{"compound": "aqueous conversion of [Cu(H3SiO4)(H2O)5]⁺ (octahedral, doublet, ligand bound by 1 O, protonated at O ×3) to [Cu(H3SiO4)(H2O)3]⁺ (square planar, doublet, ligand bound by 1 O, protonated at O ×3)", "system": "balanced by liquid water; ligand, in any protonation state: silicate", "method": "PBE0-D3(BJ)/SMD//B3LYP-D4 with no outer waters", "remark": "not checked against measurements", "standard ΔG at 25 °C [kJ/mol]": 0.1}
{"compound": "hydroxylated (-111) surface of monoclinic ZrO2, with 4.5 bridging OH groups per nm²", "system": "reaction butanal → C4H8O* (in which its C bonds to the surface's O), surface cell area 1.33 nm², p = 10 Pa", "method": "transition-state theory on r2SCAN+rVV10", "remark": "this method missed its lab check on sticking probabilities; a higher saddle may lie on the way; includes a rearrangement of the surface; no saddle was found; the product can fall back, so it assumes a further step that takes 1 s", "log10(net TOF / s⁻¹) at 150 °C, without competing reactions": 1.0, "log10(net TOF / s⁻¹) at 250 °C, without competing reactions": -2.0, "log10(net TOF / s⁻¹) at 350 °C, without competing reactions": -4.1, "log10(net TOF / s⁻¹) at 450 °C, without competing reactions": -5.5}
{"compound": "the gas-phase silylation BCl3 + SiH4 → BCl2SiH3 + HCl", "method": "ωB97M-V//ωB97X-D3(BJ)", "remark": "not checked against measurements", "singlet TS enthalpy relative to isolated reactants (T = 298 K) [kJ/mol]": 187.6}
{"compound": "amorphous In-Ga-Zn oxide (In:Ga:Zn = 4:1:1)", "system": "O atom (bonded to 1 In, 1 Ga and 1 Zn at 1.83 to 2.10 Å), defect-free, quenched sample 3", "method": "r2SCAN with semicore states", "remark": "such values missed their lab check; a learned potential made the glass", "¹⁷O QCC (C_Q) [MHz]": 4.78}
{"compound": "monoclinic HfO2", "space_group": "P21/c", "system": "interstitial Mn, in the growth that favours it most, with chemical potentials relative to the elements of 0 eV for Mn", "method": "r2SCAN with HSE06 band edges", "remark": "a lower state may be missing; not checked against measurements", "formation energy at the VBM for charge state +2 [eV]": -4.44, "formation energy at the VBM for charge state +1 [eV]": -0.51, "formation energy at the VBM for charge state 0 [eV]": 4.16, "formation energy at the VBM for charge state -1 [eV]": 8.86, "formation energy at the VBM for charge state -2 [eV]": 14.20, "formation energy at the VBM for charge state -3 [eV]": 19.95}
{"compound": "the intermediate in the aqueous oxidation of the Si-Si bond of Si(SiH3)(OH)2-SiH3 (a cluster model of silicon) by H2O2 with NH3", "system": "3 further explicit waters, etchant at 1 mol/L, its parts already together, multistep oxidation; at this point: adduct", "method": "B3LYP-D4/C-PCM", "length of the Si–Si bond to the leaving group [Å]": 2.382}
{"compound": "InGaZnO4 with an amorphous structure", "system": "In atom (with a share of the trapped electrons; neighbours O at 2.12, 2.15 and 2.19 Å; nearest metal Zn at 2.63 Å; 3.6 Å from the defect) at interstitial H (charge -1; as a hydroxyl; nearest metals Ga at 2.2 Å, Zn at 2.4 Å, Ga at 2.4 Å, In at 2.9 Å and Ga at 3.0 Å)", "method": "r2SCAN", "remark": "a learned potential made the glass; metals trap two of the electrons, and in HSE06 such forms are almost never as stable as charge +1; includes a lasting rearrangement of the glass", "change in s-orbital occupation in the atomic sphere relative to the same atom in the defect-free structure": 0.18}
{"compound": "RhAl", "space_group": "Pm-3m", "system": "freestanding [100]-oriented nanowire, 0.48 nm in diameter,, Al2Rh2 per period, 4 atoms in total", "method": "RPBE on rescaled r2SCAN geometries", "density of states at the Fermi level [states/(eV atom)]": 0.408}
{"compound": "gaseous MoO2Cl(OiPr)⁻", "system": "doublet, anion of: chloro(isopropoxo)dioxomolybdenum", "method": "ωB97X-D3(BJ)", "∠(O–Mo–O)_max [degrees]": 116}
{"compound": "amorphous ZrSiO4", "system": "reaction Si-O + H2O → Si-OH + H-O of one molecule with one Si-O bond, mean over 3 typical bonds", "method": "r2SCAN on r2SCAN+rVV10 geometries", "remark": "the same calculation in r2SCAN+rVV10 missed its lab check on reaction energies; a learned potential made the glass; the search is unsure in glasses with a metal; at some sites the attacked bond doesn't fully break", "ΔE_rxn (vs. free molecule + empty glass, negative = favourable) [eV]": 0.43}
{"compound": "amorphous 5:1:6 indium-gallium-zinc oxide", "system": "In atom (with a share of the trapped electrons; neighbours O at 2.14, 2.27, 2.34 and 2.42 Å; nearest metal Zn at 2.84 Å; 1.57 Å from the defect) at an O vacancy holding one H (charge -1; as H on metal; the missing O was bonded to 2 In and 2 Zn; nearest metals In at 1.6 Å, In at 1.9 Å, In at 2.5 Å, Zn at 2.5 Å and Zn at 2.8 Å)", "method": "r2SCAN ΔSCF", "remark": "not checked against measurements; a learned potential made the glass; it may ionize in a larger cell; metals trap two of the electrons, and in HSE06 such forms are almost never as stable as charge +1; includes a lasting rearrangement of the glass; without the cell's charged background, about 0.2 eV higher per unit of positive charge", "core-electron binding energy shift ΔCEBE of In 3d from the In mean in the defect-free film [eV]": -0.05}
{"compound": "a single Mo adatom on Ru(0001) with Pt in a quarter of its top layer", "method": "RPBE", "remark": "the same calculation in r2SCAN+rVV10 missed its lab check on metal adatoms; the added element's arrangement is assumed", "adatom binding energy relative to the free atom (negative = bound) [eV]": -4.690}